Computed values

With HSE06, we obtain for Bi1 Te2 Tl1 [R-3m] a calculated E_g (direct) of 0.67 eV and a calculated E_g^SOC of 0.00 eV.
With HSE06, we obtain for I2 Pd1 Te1 [P-1] a calculated E_g (direct) of 1.13 eV, a calculated E_g^SOC of 0.49 eV and a calculated minimum direct band gap with spin-orbit coupling of 1.11 eV.